CaIrSn2 (Cmcm), r2SCAN structure, axes a < c < b by HSE06 + Boltzmann transport with a constant mean free path (remark: not checked against measurements) → orbital contribution to the transverse MR ratio (3-axis avg., B·λ = 100 T·nm) 1.5 %, orbital contribution to the transverse MR ratio (3-axis avg., B·λ = 1000 T·nm) 37 %, relative resistivity change from orbital motion in a longitudinal magnetic field, averaged over three axes at Bℓ = 100 T nm 0.47 %, relative resistivity change from orbital motion in a longitudinal magnetic field, averaged over three axes at Bℓ = 1000 T nm 9.9 %
Zr5CSb3 (P63/mcm), DFT-r2SCAN optimised crystal structure by r2SCAN → product of bulk resistivity and electron mean free path for current along a, with constant mean free path 34.2 ×10⁻¹⁶ Ω m², (ρ₀λ)_c, constant mean free path 17.2 ×10⁻¹⁶ Ω m², product of bulk resistivity and electron mean free path ρ0λ (constant λ, conductivity averaged over directions) 25.7 ×10⁻¹⁶ Ω m²
Hf0.5Zr0.5O2 (polar orthorhombic, Pca2_1) co-doped with La on 6.25% and Ti on 3.12% of cation sites, with charge-compensating vacancies on 1.56% of the O sublattice, zero external stress, single Zr15Hf14La2TiO63 SQS cell, concerted ferroelectric switching by O migration across the cation layers via Pbcm by r2SCAN (remark: the same calculation in r2SCAN+rVV10 missed its lab check; real films switch at far lower fields) → Ec (intrinsic, max. path slope, forward) 15.3 MV/cm, Ec (intrinsic, max. path slope, backward) 15.2 MV/cm
cyclo[CCCHCHCH] adsorbed on Al-terminated θ-CuAl2(001) by rev-vdW-DF2 (remark: this method missed its lab check; the surface itself rearranges) → E_form using CH4 gas and H2 gas as references 5.50 eV
gas-phase dissociative electron attachment e⁻ + GaMe3(AsH3) → GaMe3⁻ + AsH3 by CCSD(T)//ωB97X-D3(BJ) (remark: not checked against measurements) → minimum energy thermochemically required for the reaction at 0 K 0.33 eV
MoO2Cl2(ads) → MoO2Cl(ads) + Cl(ads) on Mo(110) at an O precoverage of 6.2 nm⁻², in-plane cell area 1.12 nm² by harmonic transition-state theory on rev-vdW-DF2 (remark: this method missed its lab check on clean surfaces' barriers; the layer rearranges into a higher form than its reference, and a lower one may exist; no saddle, and the path may rise further; may be too fast, as any rise to the separated fragments isn't counted) → log10 γ (reaction probability per gas-phase collision with the surface, no blocking by the layer, 300 °C) 0.0
a Si dangling bond (backed by three O) near the interface of SiO2 on the polar faces of 4H-SiC, 4.6 Å into the amorphous SiO2 from interface 1, the Si face, (0001), of 4H-SiC against SiO2, total charge 0, reaction: Si• + HF → Si-F + H by HISS (remark: one path at one site in one model; the released atom ends up bonded, not free; an end point may not be fully relaxed; the reactants have a lower arrangement; not checked against measurements) → energy difference between final and initial states, E_f − Ei -3.47 eV
F-terminated rutile SnO2(110) (terminal F: 4.7 nm⁻², bridging F: 4.7 nm⁻²), surface Sn atom (bonded to 4 O and 2 F; 2.1 Å below the surface's top heavy atom; one of 6 alike) by r²SCAN ΔSCF on r²SCAN+rVV10 geometries (remark: its lab check passed, but had no case like this) → Sn 3d5/2 binding energy shift relative to the substrate peak 0.66 eV, Sn 3d5/2 CLS in the initial-state approximation, relative to the substrate peak 0.37 eV, Sn 3d5/2 XPS shift due to final-state effects, measured from the substrate's own peak 0.29 eV